Simulation summary

r2SCAN+U gives trigonal Ca$_2$NiMnO$_6$ (P312) a mean phonon frequency (Ca) of 219 cm-1, a mean phonon frequency (Ni) of 365 cm-1, a mean phonon frequency (Mn) of 351 cm-1 and a mean phonon frequency (O) of 452 cm-1.

DFT-r2SCAN gives tetragonal LiBO$_2$ (I-42d) an electron Frohlich coupling of 1.78, an electron polaron binding of 217 meV, an electron polaron mass of 0.76 m_e, a hole Frohlich coupling of 3.32, a hole polaron binding of 413 meV and a hole polaron mass of 3.9 m_e.

DFT-r2SCAN predicts that rhombohedral K$_2$SrNb$_6$Cl$_{18}$ (R-3) has a highest phonon frequency of 365 cm-1, a mean phonon frequency of 184 cm-1, a Debye temperature of the mean phonon frequency of 354 K, a widest phonon gap of 23 cm-1, a zero point energy of 34.3 meV/atom and an isochoric specific heat at 298 K of 0.457 J/(g K).

DFT-r2SCAN gives high-BaSi$_2$O$_5$ a vibrational free energy (50 K) of 88 meV/atom, a vibrational free energy (100 K) of 86 meV/atom, a vibrational free energy (200 K) of 76 meV/atom, a vibrational free energy (298 K) of 59 meV/atom, a vibrational free energy (600 K) of -23 meV/atom and a vibrational free energy (1000 K) of -183 meV/atom.

r2SCAN+rVV10 predicts that Mn2VSe6 (C2/m) (at 300 K) has a frequency below which heat is carried in 100 nm grains (50%) of 53 cm-1 and a frequency below which heat is carried in 100 nm grains (90%) of 104 cm-1.

PBEsol + SOC predicts that MgNi2Sb (Fm-3m) has a plasma energy of 5.6 eV, a root mean square Fermi speed of 0.64 ×10⁶ m/s, a states of both spins at Fermi level of 0.42 per eV per atom, an electron phonon coupling lambda of 0.54, a transport electron phonon coupling of 0.62 and a phonon energy below which half of the transport coupling lies of 8.7 meV.

r2SCAN + SOC predicts that electrons in Ca5(BO3)3F (Cm) has a Seebeck coefficient at 600 K (doping 1e+18 per cm³) of -520 μV/K, a Seebeck coefficient at 600 K (doping 1e+19 per cm³) of -324 μV/K, a Seebeck coefficient at 600 K (doping 1e+20 per cm³) of -144 μV/K and a Seebeck coefficient at 600 K (doping 1e+21 per cm³) of -32 μV/K.

DFT-r2SCAN gives orthorhombic Nb$_7$B$_4$C$_4$ (Immm) a rms displacement at 298 K (Nb, a) of 0.048 Å, a rms displacement at 298 K (Nb, b) of 0.049 Å, a rms displacement at 298 K (Nb, c) of 0.048 Å, a rms displacement at 298 K (B, a) of 0.058 Å, a rms displacement at 298 K (B, b) of 0.060 Å and a rms displacement at 298 K (B, c) of 0.065 Å.

DFT-r2SCAN predicts that orthorhombic Pb$_2$O(CO$_3$) (P2$_1$2$_1$2$_1$) (remark: signs depend on the cell's orientation) has a piezoelectric strain coefficient (d14) of 9.4 pC/N, a piezoelectric strain coefficient (d25) of 1.2 pC/N and a piezoelectric strain coefficient (d36) of -9.2 pC/N.

PBEsol + SOC predicts that orthorhombic BaCuSn$_2$ (Cmcm) has a resistivity at 300 K (a) of 34 μΩ cm, a resistivity at 300 K (b) of 82 μΩ cm and a resistivity at 300 K (c) of 26 μΩ cm.

r2SCAN+rVV10 predicts that orthorhombic EuIBr (Pnma) has a magnetic moment of 2.3 μB per atom.

DFT-r2SCAN predicts that half-Heusler ZrRhBi has a highest polar longitudinal frequency of 226 cm-1.

r2SCAN + SOC predicts that tetragonal LiSi (I4$_1$/a) (remark: The undoped crystal's own electrons and holes change the coefficient by 10 μV/K or more up to 10¹⁹ per cm³ at 300 K, up to 10²⁰ at 600 K and up to 10²⁰ at 900 K, and the second set's often at heavier doping and lower temperature too. Those values, of which some even have their sign reversed, hang on the gap, and on giving electrons and holes the same relaxation time. r2SCAN usually makes a gap too narrow. HSE06 gives these bands a gap of 0.23 eV) has a undoped conductivity over relaxation time (300 K) of 0.71 ×10¹⁸ per Ω m s, a undoped conductivity over relaxation time (600 K) of 3.2 ×10¹⁸ per Ω m s and a undoped conductivity over relaxation time (900 K) of 7.8 ×10¹⁸ per Ω m s.

r2SCAN + SOC predicts that electrons in brownmillerite Sr$_2$ScGaO$_5$ has a Seebeck coefficient at 600 K (doping 1e+18 per cm³) of -489 μV/K, a Seebeck coefficient at 600 K (doping 1e+19 per cm³) of -294 μV/K and a Seebeck coefficient at 600 K (doping 1e+20 per cm³) of -122 μV/K.

HSE06 + SOC gives Ge2TeSe (Pmc21) a undoped conductivity over relaxation time (c, 300 K) of 0.00091 ×10¹⁸ per Ω m s, a undoped conductivity over relaxation time (c, 600 K) of 0.10 ×10¹⁸ per Ω m s and a undoped conductivity over relaxation time (c, 900 K) of 0.66 ×10¹⁸ per Ω m s.

r2SCAN+rVV10 predicts that orthorhombic InAsS$_3$ (Pnma) (for T = 300 K) has a frequency below which heat is carried in 100 nm grains (50%) of 47 cm-1 and a frequency below which heat is carried in 100 nm grains (90%) of 137 cm-1.